## gaseous GaCl2(Me-amd)⁺, doublet, cation of: dichloro(N,N'-dimethylacetamidinato)gallium
ωB97X-D3(BJ) results
Ga-Cl distance (center to ligand): 2.099 Å
Ga-N distance (center to ligand): 2.063 Å
Cl-Ga-Cl angle: 130 degrees
Cl-Ga-N angle: 111 degrees
N-Ga-N angle: 63 degrees

## the reaction SiCl3I* → SiCl2I* + Cl* on Si-terminated NbSi2(10-12)
harmonic transition-state theory on optB88-vdW//rev-vdW-DF2 results
remark: the same calculation in rev-vdW-DF2 missed its lab check on barriers; further bonds break past the saddle
log10 of the forward rate constant in s⁻¹ (200 °C): 8.1
log10 of the forward rate constant in s⁻¹ (300 °C): 9.0
log10 of the forward rate constant in s⁻¹ (400 °C): 9.6
log10 of the backward rate constant in s⁻¹ (300 °C, per site at unit coverages): -2.5
log10 of the reaction probability per collision from the gas (300 °C): -2.6

## HCN(ads) → CN(ads) + H(ads) on the Ru(10-15) surface
harmonic transition-state theory on rev-vdW-DF2 results
remark: this method missed its lab check on barriers
log10 of the forward rate constant in s⁻¹ (200 °C): 11.1
log10 of the forward rate constant in s⁻¹ (300 °C): 11.5
log10 of the forward rate constant in s⁻¹ (400 °C): 11.8
log10 of the backward rate constant in s⁻¹ (300 °C, per site at unit coverages): 6.5
log10 of the reaction probability per collision from the gas (300 °C): 0.0

## aqueous equilibrium [In(C10H12N2O8)(H2O)2]⁻ ⇌ [In(C10H12N2O8)(OH)]²⁻ + H2O + H⁺, ligand, in any protonation state: ethylenediaminetetraacetate
r²SCAN-D4/SMD//B3LYP-D4 with 12 explicit outer waters results
remark: the same calculation in ωB97M-V/SMD missed its lab check; the method's mean absolute error on like measurements is 2.6 log units
pKa at 25 °C: 5.3

## InGaZnO4 in the amorphous phase, O atom (bonded to 1 In and 2 Ga; 3.63 Å from the defect) at interstitial H (charge +1; as a hydroxyl; nearest metals Ga at 2.5 Å, In at 2.6 Å, In at 2.8 Å, Zn at 2.8 Å and Ga at 2.8 Å)
r2SCAN meta-GGA results
remark: such values missed their lab check; a learned potential made the glass
quadrupole coupling C_Q of ¹⁷O: -4.47 MHz
field-gradient asymmetry η: 0.69

## B3 aluminum phosphide, antimony-on-phosphorus substitution (Sb_P), neutral, 1e20 defects/cm³
PBEsol (partly with r²SCAN force constants) + T-matrix and Boltzmann transport results
remark: the same calculation in r2SCAN missed its lab check
mean phonon-defect scattering rate (1 THz): 0.70 ns⁻¹
mean phonon-defect scattering rate (1.5 THz): 7.1 ns⁻¹
mean phonon-defect scattering rate (2 THz): 100 ns⁻¹
mean phonon-defect scattering rate (3 THz): 83 ns⁻¹
mean phonon-defect scattering rate (4 THz): 71 ns⁻¹
mean phonon-defect scattering rate (6 THz): 59 ns⁻¹

## Mg on the Al site at the Σ3 (112)[1-10] symmetric tilt grain boundary of CsCl-type RuAl, 1.15 solute atoms per nm²
DFT (PBEsol) results
remark: not checked against measurements
segregation energy from the same sort of site in bulk RuAl (negative if bound) (most stable site): -0.31 eV

## amorphous SiO2 surface bearing 4.1 OH groups per nm², reaction O-H* + Ru(dmbd)(CO)3 → O-Ru(CO)3(dmbd·H)* (Ru(dmbd)(CO)3 = tricarbonyl(2,3-dimethylbutadiene)ruthenium) at a full inhibitor layer of butylphosphonic acid (bound by BuPO3H2 + OH* → PC4H10O3* + H2O; 3.4 per nm²), less one molecule per cell,, 1.45 nm² cell, gas at 10 Pa
transition-state theory on HSE06-D3(BJ)//r²SCAN+rVV10 results
remark: not checked against measurements; an unconfirmed saddle; one patch of a glass that a learned potential made; the product can fall back, so it assumes a further step that takes 1 s; the slab has a lower form; with estimated vibrations
log10 of the net rate per site in s⁻¹, ignoring competing reactions (150 °C): -18.4
log10 of the net rate per site in s⁻¹, ignoring competing reactions (250 °C): -17.6
log10 of the net rate per site in s⁻¹, ignoring competing reactions (350 °C): -17.0

## free-standing (011) slab of antipolar orthorhombic (Pbca) Hf0.5Zr0.5O2 with 8 cation layers, indexed on a 10.0 × 5.2 × 5.1 Å cell, Hf and Zr in alternate planes, bare
r²SCAN+rVV10 results
remark: this method missed its lab check
change from the bulk in the spacing between cation layers 7 and 8 (counted from the face with the higher vacuum level): -10.3 %

## interstitial O in amorphous In2O3, at a site where it rests at charge 0 as a peroxide ion, with O bonded to In at 2.21 Å, In at 2.45 Å, In at 2.57 Å, and O bonded to In at 2.18 Å, In at 2.23 Å
HISS results
remark: a learned potential made the glass; not checked against measurements, and a related check on crystals missed; one site in one model
transition level below conduction band (0/-2): 0.79 eV
transition level above valence band (0/-2): 2.15 eV

## amorphous ternary oxide containing indium and gallium in a mole ratio of 1 to 2, O atom (bonded to 1 In and 2 Ga; 3.08 Å from the defect) at an O vacancy (charge 0; the missing O was bonded to 1 In and 3 Ga; nearest metals In at 1.8 Å, Ga at 1.9 Å, Ga at 2.3 Å, Ga at 2.3 Å and Ga at 3.2 Å)
r2SCAN meta-GGA results
remark: such values missed their lab check; a learned potential made the glass
quadrupole coupling C_Q of ¹⁷O: 5.62 MHz
field-gradient asymmetry η: 0.25

## Mo(110)/NiAl(110) interface (bcc Mo, CsCl-type NiAl), listed from the bottom up, matched at 15:9 surface cells, strained by up to 1.3%, each crystal's close-packed rows turned from the last one's by 23°
r2SCAN meta-GGA results
remark: an idealized interface
interlayer spacing (between the lower Mo and the upper NiAl): 2.31 Å
shortest Mo-Al distance (between the lower Mo and the upper NiAl): 2.55 Å
shortest Mo-Ni distance (between the lower Mo and the upper NiAl): 2.50 Å

## InAl7N8 (Cm), Zr on In's site, an ordered alloy
r2SCAN meta-GGA results
distance from the Zr atom to its nearest neighbour, N (charge +1): 2.03 Å
displacement of the Zr atom from the lattice site (charge +1): 0.05 Å
distance from the Zr atom to its nearest neighbour, N (charge 0): 2.05 Å
displacement of the Zr atom from the lattice site (charge 0): 0.14 Å

## gaseous Ir(CH2CHCHCH2)Cp, 10 Pa in 100 Pa of N2
unimolecular rate theory on CCSD(T)//PBE0-D3(BJ) results
remark: the same calculation in ωB97M-V missed its lab check on main-group rates; the fastest channel needs a change of spin, so may be far slower
log10 of an upper bound on the total one-step unimolecular decomposition rate in s⁻¹ (100 °C): -40.5
log10 of an upper bound on the total one-step unimolecular decomposition rate in s⁻¹ (200 °C): -28.2
log10 of an upper bound on the total one-step unimolecular decomposition rate in s⁻¹ (300 °C): -20.2
log10 of an upper bound on the total one-step unimolecular decomposition rate in s⁻¹ (400 °C): -14.5
temperature at which an upper bound on the total one-step unimolecular decomposition rate reaches 0.01 s⁻¹: 795 °C

## product complex of the gas-phase ligand exchange Pt(acac)2 + AlH(CH3)2 → PtH(acac) + Al(acac)(CH3)2, singlet; acac: acetylacetonate
PW6B95-D3(BJ)//ωB97X-D3(BJ) results
remark: not checked against measurements; a run didn't converge
enthalpy at 298 K relative to the separated reactants: -271.3 kJ/mol

## isolated Au atom on substrate-free 1H-WS2 single layer with a through-thickness S divacancy, one S atom missing from each face at the same lateral site
HSE06+rVV10 on r²SCAN+rVV10 geometries results
remark: the same calculation in r2SCAN+rVV10 missed its lab check
binding energy (at its deepest site, against the free atom, positive if bound): 2.82 eV
energy relative to the free atom (at the transition state for passing through): 1.13 eV
energy relative to an adatom on the pristine sheet (at its deepest site): -2.09 eV
energy relative to an adatom on the pristine sheet (at the transition state for passing through): 1.86 eV

## the aqueous cleavage of the Ti-N bond of Ti(NH2)3-NHTi(NH2)3 (a cluster model of a nitrogen-rich nitride of Ti) by H2O2 (keeping its O-O bond), 3 further explicit waters, etchant at 1 mol/L, a path on which the metal first binds the new group
ωB97M-V/C-PCM//B3LYP-D4 results
remark: this method missed its lab check; includes the metal's uptake of water; the metal may hold too few waters; forms with a further bridge, which can be much lower, were left out
Gibbs energy of the reactant complex relative to the separated reactants (25 °C): -323.4 kJ/mol
Gibbs energy of the first intermediate relative to the separated reactants (with the bond whole and a new group other than water on the metal, 25 °C): -351.2 kJ/mol
Gibbs energy of the second transition state relative to the separated reactants (H transfer, 25 °C): -339.7 kJ/mol
Gibbs energy of the second intermediate relative to the separated reactants (with the bond whole and a new group other than water on the metal, 25 °C): -359.6 kJ/mol
Gibbs energy of the third transition state relative to the separated reactants (Ti-N breaks, 25 °C): -321.2 kJ/mol
Gibbs energy of the product complex relative to the separated reactants (25 °C): -415.3 kJ/mol

## aqueous Si(OH)3-CH2SiH3 + H2O reaction (Si–C cleavage, cluster model of SiC or SiCO), 2 further explicit waters, in pure water, direct path with no adduct
ωB97M-V/SMD//B3LYP-D4 results
remark: this method missed its lab check
gas-phase electronic part of the Gibbs energy barrier at 25 °C: 140.4 kJ/mol
continuum solvation part of the Gibbs energy barrier at 25 °C: -0.4 kJ/mol
zero-point part of the Gibbs energy barrier at 25 °C: 3.8 kJ/mol
thermal enthalpy part of the Gibbs energy barrier at 25 °C: -6.3 kJ/mol
entropic (-TΔS) part of the Gibbs energy barrier at 25 °C: 53.9 kJ/mol

## clean Si(100)-p(2×2) buckled-dimer surface after addition of 5.1 Cl atoms per nm², recoil ejection of Cl from the surface, kick along the outward normal to the Cl atom, which has 1 Cl-Si bond to the surface and is outermost, 1.18 nm² cell at 0 K, one trajectory after a recoil of 5.105 eV
r²SCAN molecular dynamics results
greatest force pulling the Cl back: 2.71 eV/Å
rise of the Cl at the greatest force: 0.60 Å
angle of its flight from the normal (as the Cl comes clear): 23 degrees
kinetic energy of its lateral motion (as the Cl comes clear): 0.06 eV
kinetic energy of the slab (as the Cl comes clear): 0.36 eV
largest displacement in the slab (as the Cl comes clear): 0.47 Å

## nonpolar orthorhombic Pbcn polymorph of HfO2 at an Co cation fraction of 3.12% and a compensating O-vacancy site fraction of 1.56%, stress-free, one quasi-random Hf31CoO63 cell
DFT (PBEsol) results
remark: not checked against measurements
energy relative to the polar Pca21 phase: 75.2 meV per formula unit

## W(110) with 8.0 F per nm² on its terrace, etch step *WO2 + *F → WO2F(g) (the W is an adatom, and takes F from the terrace), 1.13 nm² cell
RPBE//r²SCAN+rVV10 results
remark: not checked against measurements; a higher saddle may lie on the way; the open-shell product is less sure
overall barrier (largest rise from any state to a later one, desorption included): 2.58 eV

## SiH2Cl(ads) → SiHCl(ads) + H(ads) on the Ir(111) surface
harmonic transition-state theory on rev-vdW-DF2 results
remark: this method missed its lab check on barriers; the saddle is mainly another motion than the bond's breaking
log10 of the forward rate constant in s⁻¹ (200 °C): 11.8
log10 of the forward rate constant in s⁻¹ (300 °C): 11.9
log10 of the forward rate constant in s⁻¹ (400 °C): 12.0
log10 of the backward rate constant in s⁻¹ (300 °C, per site at unit coverages): 3.6

## bare β-Si3N4(0001), reaction HfCl4 → HfCl3* + Cl* (dissociative adsorption), 1.50 nm² cell
HSE06-D3(BJ)//r²SCAN+rVV10 results
remark: not checked against measurements; other bonds change too
reaction energy (from the separated reactants to the product): -6.24 eV

## BHF(ads) → BF(ads) + H(ads) on the Mo(111) surface
harmonic transition-state theory on optB88-vdW//rev-vdW-DF2 results
remark: the same calculation in rev-vdW-DF2 missed its lab check on barriers
log10 of the forward rate constant in s⁻¹ (200 °C): 11.9
log10 of the forward rate constant in s⁻¹ (300 °C): 12.1
log10 of the forward rate constant in s⁻¹ (400 °C): 12.3
log10 of the backward rate constant in s⁻¹ (300 °C, per site at unit coverages): 9.0

## 5-layer stack of WS2 in AbA BcB CaC AcA CaC stacking, sites lettered from the bottom, anions in capitals
r²SCAN+rVV10 results
remark: not checked against measurements
valence band maximum relative to the vacuum above (at Γ): -5.343 eV
share of the valence band maximum on layer 1 from the bottom: 3 %
share of the valence band maximum on layer 2 from the bottom: 20 %
share of the valence band maximum on layer 3 from the bottom: 40 %
share of the valence band maximum on layer 4 from the bottom: 31 %
share of the valence band maximum on layer 5 from the bottom: 7 %

## gaseous AlEt3, name: triethylaluminium
PBE0-D3(BJ)//ωB97X-D3(BJ) results
vertical ionization energy: 8.68 eV
adiabatic ionization energy: 8.02 eV

## Si0.5Ge0.5(100)-(2×1) slab whose dimer atoms each carry one H, surface Si atom (bonded to H, Si and Ge, and to Si of the adsorbate; 0.1 Å above the adsorbate-free surface's top heavy atom) beside reacted SiH2 (inserted into a surface Ge-Si bond), coverage 0.82 per nm²
r²SCAN on r²SCAN+rVV10 geometries results
remark: one random arrangement of the alloy; other products may be lower
Bader charge of Si (ground state): 0.73 e
Bader charge of Si (with the core hole, counting its charge): -0.55 e

## aqueous [Fe(C6H4O2)(OH)(H2O)3], distorted octahedral, sextet, ligand bound by 2 phenolic O; ligand, in any protonation state: catecholate
B3LYP-D4/C-PCM with no outer waters results
highest harmonic wavenumber: 3831 cm-1

## elementary step MoF6* + H* → MoF5* + HF* on hexagonal MoSi2(10-11) with Si termination
optB88-vdW//rev-vdW-DF2 results
remark: this method puts whole depositions too far uphill; the surface itself rearranges
reaction energy (each species adsorbed separately): 0.69 eV

## β-gallium oxide, vacancy on the oxygen sublattice (V_O), on the O site with 3 Ga neighbours at a mean 1.87 Å, net spin 1 μB at charge +1 and 0 μB at charge 0, in a metastable form at charge +1
HISS + one-dimensional multiphonon theory with HSE06 coupling results
remark: one charge is never the lowest (negative U); from an extrapolated curve; such values missed their lab check badly, and real capture can be far faster
direct multiphonon capture cross-section at 300 K (electron capture at charge +1): 3.8e-15 cm²

## hexagonal silicon carbide (P63mc), Si interstitial at the C-core 30° basal Shockley partial dislocation, 4H polytype, Burgers vector 1/3⟨1-100⟩, line along ⟨11-20⟩, glide plane (0001), core structure: glide set, with its core atoms paired along the line, one defect per 12.3 Å of line
HSE06 on r²SCAN geometries results
remark: not checked against measurements
most stable charge state (at the core, Fermi level at mid-gap): 0.00 e
most stable charge state (in the bulk, Fermi level at mid-gap): 2 e
transition level above the bulk valence band (+2/+1, at the core): 1.37 eV
transition level above the bulk valence band (+1/0, at the core): 1.50 eV
transition level above the bulk valence band (+3/+2, in the bulk): 0.87 eV
transition level above the bulk valence band (+2/0, in the bulk): 2.17 eV

## bare (010) surface of NiSi (space group Pnma, b < a and b < c), surface Ni atom (bonded to 4 Si, and to C of the adsorbate; 0.1 Å above the adsorbate-free surface's top heavy atom) beside reacted hexafluorobutadiene (split into C4F5 (on Ni and Si) and F (on Si)), coverage 0.89 per nm²
r²SCAN ΔSCF on r²SCAN+rVV10 geometries results
remark: its lab check passed, but had no case like this; the thin slab distorts; the surface is metastable, as it has a lower form; its calibration, in a metal, may not carry over; other products may be lower
core-level Ni 2p3/2 binding energy (from the Fermi level, calibrated to one measured line): 853.27 eV